Calculations on Ta in solid solution in RhSi (rhodium silicide) (Pnma, orthorhombic) (chemical potentials bounded by the elemental phases or spontaneous vacancy formation, competing compounds not considered) with r²SCAN (remark: not checked against measurements) yield an equilibrium activation energy for diffusion by the interstitial mechanism, relative to its most stable site (Rh-rich limit) of 4.54 eV and an equilibrium activation energy for diffusion by the interstitial mechanism, relative to its most stable site (Si-rich limit) of 4.68 eV.
Calculations on Fe in solid solution in VN (vanadium mononitride) (P-6m2, hexagonal) (chemical potentials bounded by the elemental phases or spontaneous vacancy formation, competing compounds not considered) with optB86b-vdW on r2SCAN geometries (remark: not checked against measurements) yield an equilibrium activation energy for diffusion by the interstitial mechanism, relative to its most stable site (V-rich limit) of 6.68 eV and an equilibrium activation energy for diffusion by the interstitial mechanism, relative to its most stable site (N-rich limit) of 9.41 eV.